Simulation summary

* Lu2FeZnO6 (R-3): PBEsol+SOC density of states within about 0.2 eV of the Fermi level 0.539 states/eV per atom, largest spin moment on one atom 1.700 μB, largest orbital moment on one atom, in size 0.067 μB
* tetragonal TaGe (I41md, #109), with the lattice vectors of TaP: r²SCAN mean distance to the nearest neighbour 2.513 Å, mean distance from the Ge site to its 6 nearest neighbours 2.531 Å
* orthorhombic CaPd2Zn2 (Fmmm, #69): GGA-PBEsol (remark: doubtful: the k-mesh, or the interpolation on it, may be too coarse) lattice constant a 5.669 Å, lattice constant b 5.674 Å
* trigonal RbZnInBr6 (P312, #149): PBEsol+D3(BJ) volume 32.1 Å³/atom